Simulation summary

According to r2SCAN+rVV10, CsHgGaS3 in C2/c (temperature: 300) has a r2SCAN BTE lattice thermal conductivity along c at 300 K of 0.39 W/mK.
According to r2SCAN+rVV10, GaCl2F in Immm has a calculated density of 3.50 g/cc, a decomposition energy ΔEd (compound minus competing phases) of 17 meV per atom and an atomisation energy per atom of 3.51 eV atom⁻¹.
According to HSE06 hybrid DFT, Cs4B6Sb11 in C2/m has a V/N of 35.8 Å³ per atom.
According to Boltzmann equation in r2SCAN+U, CaCo5O10 in C2/c, no. 15 (temperature: 300) (remark: without scattering by spins) has a r2SCAN+U BTE lattice thermal conductivity κ_lat at 300 K, averaged over x, y and z of 22.36 W/mK, a lattice thermal conductivity κl along the lowest-conductivity direction, calculated with r²SCAN+U at 300 K of 2.52 W/mK and a κL,max/κL,min (r2SCAN+U, 300 K) of 15.7.
At the r2SCAN meta-GGA level, pyrite-type SiP2 in Pa-3 shows a formation energy per atom of -0.14 eV atom⁻¹.
According to r2SCAN meta-GGA, Ge3In3Na2 in P6_3cm, no. 185 has a magnetic moment per atom of 0.00 μB/atom.
According to r2SCAN meta-GGA, TaW8 in I4/mmm has a V/N of 16.1 Å³ per atom.
According to r2SCAN meta-GGA, AlBeCCaN in P3m1, no. 156 has a formation energy per atom of -0.66 eV atom⁻¹.
According to r2SCAN+rVV10, AlAs3In3LiSe2 in Imm2, no. 44 has a calculated density of 4.86 g/cc and a decomposition energy ΔEd (compound minus competing phases) of 49 meV per atom.
At the r2SCAN meta-GGA level, a (511)-oriented surface of FeNi2 in Cmmm, no. 65 shows a WF of 4.64 eV.
According to r2SCAN+rVV10, the (01-15) surface of InGeF6 in R-3 (remark: perhaps lowered by a distortion) has a surface energy γ of 0.07 J/m2.
At the HSE06+D3 level, F12Sb2Sn in Pa-3, no. 205 shows a formation energy per atom of -2.34 eV atom⁻¹.